* third transition state of the Al-P cleavage reaction in the aqueous etching of AlP by HF (modeled with the AlCl2(H2O)-PH2 cluster), 3 further explicit waters, etchant at 1 mol/L, a path on which the metal first binds the new group; at this point: Al-P breaks: ωB97M-V/SMD//B3LYP-D4 Al-P WBO (bond to leaving group) 0.25, net atomic charge of the aluminum centre from intrinsic atomic orbitals 1.18 e, intrinsic atomic orbital (IAO) charge of the departing phosphorus 0.15 e